Computed values

At the r2SCAN+rVV10 level, Sn-substituted anatase TiO2 (1 Sn on Ti sites per 8 formula units) ((001) film at +2% biaxial strain, space group P2) (remark: not checked against measurements) shows a CN_eff(Sn) of 6, a maximum tin offset with respect to its site in the ideal structure of 0.01 Å and a maximum oxygen offset with respect to its site in the ideal structure of 0.09 Å.
At the TASK on r2SCAN geometries level, Si:Al (Fd-3m, [Al] = 2.3×10²⁰ cm⁻³, 0.463% of Si sites) (periodic array of neutral dopants, at the undoped r2SCAN lattice, no spin-orbit coupling) (remark: not checked against measurements) shows a VBM position above E_F of 0.125 eV and an ε_c − ε_F of 1.114 eV.
According to r2SCAN+rVV10, (Zn, Ta)-codoped w-AlN with Zn on 8.33% and Ta on 4.17% of cation sites (stress-free, one quasi-random Al42Zn4Ta2N48 cell) has a √(C_33^D/ρ) of 9.75 km/s.
According to HSE06 ΔSCF on r2SCAN geometries, a Ga atom (with a share of the trapped electrons; neighbours O at 1.84, 1.88 and 1.89 Å; nearest metal Zn at 2.56 Å; 1.67 Å from the defect) at an O vacancy holding one H (charge -1; as H on metal; the missing O was bonded to 1 Ga and 2 Zn; nearest metals Zn at 1.3 Å, Zn at 1.6 Å, Ga at 1.7 Å, In at 3.1 Å and Zn at 3.5 Å) in reduced-density amorphous InGaZnO4 (ρ = 5.24 g cm⁻³) (remark: not checked against measurements; a learned potential made the glass; metals trap two of the electrons, and in HSE06 such forms are almost never as stable as charge +1; without the cell's charged background, about 0.2 eV higher per unit of positive charge) has a ΔBE(Ga 2p) relative to the Ga mean in the defect-free film of -0.83 eV.
According to LC-ωPBE-D3(BJ)/SMD//B3LYP-D4 with no outer waters, the aqueous conversion of [Fe(C5HF6O2)(H2O)4]²⁺ (octahedral, sextet, ligand bound by 2 carbonyl O) to [Fe(C5HF6O2)(H2O)5]²⁺ (octahedral, sextet, ligand bound by 1 carbonyl O) (balanced by liquid water; ligand, in any protonation state: hexafluoroacetylacetonate) (remark: not checked against measurements) has a standard Gibbs free energy change at 25 °C of 28.9 kJ/mol.
According to HSE06 on r2SCAN geometries, a Zn atom (bonded to 4 O; to 3 O without the defect; 2.39 Å from the defect) at interstitial H (charge -1; as a hydroxyl; nearest metals Zn at 2.3 Å, Zn at 2.4 Å, Zn at 2.5 Å, In at 2.8 Å and Zn at 3.0 Å) in amorphous oxide of In and Zn in the atomic ratio 1:2 (remark: such values missed their lab check; a learned potential made the glass; metals trap two of the electrons, and in HSE06 such forms are almost never as stable as charge +1) has an electric quadrupole interaction constant C_Q(⁶⁷Zn) of 14.1 MHz.
At the r2SCAN+rVV10 level, the reaction N-H* + Hf(MeCp)2Me(OMe) → N-Hf(MeCp)2Me* + MeOH (Hf(MeCp)2Me(OMe) = methoxo(methyl)bis(methylcyclopentadienyl)hafnium) at a full inhibitor layer of acetic acid (bound by AcOH + NH2* → C2H3O2* + NH3; 4.3 per nm²), less one molecule per cell, on a-Si3N4 with 4.3 NH2/nm² and 4.3 NH/nm² (1.16 nm² cell) (remark: not checked against measurements; a spectator ligand has slipped on or left its metal; its edge-sharing tetrahedra may be unusually reactive; one patch of a glass that a learned potential made; the slab has a lower form) shows an E_TS relative to the separated reactants of 1.39 eV, a surface reaction barrier starting from the adsorbed state of 2.46 eV, an inhibitor-induced shift in transition-state energy (inhibited minus uninhibited surface, each at its best site) of 1.48 eV, an energy change of reaction from isolated reactants to adsorbed products of 1.06 eV and a reaction energy from the separated reactants to the separated products of 1.54 eV.
At the DFT-r2SCAN level, Mo (Im-3m, cubic) (in compression along [100], other stresses relaxed) shows a stiffness of the softest long-wavelength acoustic mode at 10% compressive strain of 22.0 GPa.
According to DFT-HSE06, B at an interstitial site (B_i) in 4H-SiC has a shortest B–C bond length, q = -1 of 1.45 Å.
According to RPBE//r2SCAN+rVV10, the removal of one surface atom as AuBr3(g) on initially clean Au(100) after adsorption of 17.8 Br atoms per nm² (1.34 nm² cell) (remark: not checked against measurements; a rebuilt layer, which a real surface needn't reach; an upper bound) has an energy cost of removal at the easiest site found, with any ligands abstracted from the surface of -0.79 eV.
At the r2SCAN+rVV10//rev-vdW-DF2 level, SiOH* on Ru(0001) (remark: the same calculation in rev-vdW-DF2 missed its lab check) shows a ΔE_f (vs. H2O(g), SiH4(g), H2(g)) of -2.73 eV.
According to PBEsol on r2SCAN geometries, one excess Sb atom in hydrogenated a-SiCN at 39 at.% H (charge +3, Fermi level at mid-gap, mean over cells' lowest sites) (remark: not checked against measurements; the glass is a bond-switching model; the glass settled further in some cells) has a dissolution energy relative to bulk Sb of 6.63 eV and a solution energy relative to an isolated Sb atom of 3.53 eV.
At the DFT-PBEsol level, ZrO2:Ca,Ta (3.12 and 6.25 cat%, respectively) in the monoclinic P21/c phase (stress-free, one quasi-random Zr29Ta2CaO64 cell) shows an orientationally averaged static dielectric constant, clamped cell of 21.0, a lowest principal static dielectric constant at constant strain of 17.0, a middle principal static relative permittivity at fixed strain of 22.0 and a largest principal static relative permittivity ε^S of 24.1.
According to harmonic transition-state theory on r2SCAN+rVV10//rev-vdW-DF2, the reaction NO* → N* + O* on Si-terminated tetragonal WSi2(112) (remark: the same calculation in rev-vdW-DF2 missed its lab check on barriers; the surface itself rearranges) has a log10(k_f/s⁻¹) at 200 °C of 10.9, a log10(k_f/s⁻¹) at 300 °C of 11.3, a log10(k_f/s⁻¹) at 400 °C of 11.6 and a log10 of the site-normalized backward rate constant in s⁻¹ at unit coverages, 300 °C of -13.7.
At the rev-vdW-DF2 on r2SCAN+rVV10 geometries level, single Ca adatom on freestanding single-layer h-BN with an B-centred tetravacancy (central B and its three neighbours removed) (remark: the same calculation in r2SCAN+rVV10 missed its lab check) shows a binding energy at the most stable site, relative to the free atom (positive = bound) of 1.10 eV, an energy at the penetration transition state, referenced to the free atom of -0.68 eV, an energy of the most strongly bound site measured from the adatom state on the pristine sheet of -0.90 eV and a saddle-point energy for permeation through the sheet, relative to an adatom on the pristine sheet of -0.48 eV.
At the ωB97M(2) with measured sublimation enthalpies and rev-vdW-DF2's formation energy of the solid level, the reaction TiF4(g) + 3 SiCl4(g) + 6 H2(g) → TiSi2(s) + SiF4(g) + 12 HCl(g) (remark: the same calculation in ωB97M-V missed its lab check) shows a reaction enthalpy ΔH at T = 298 K of 7.12 eV.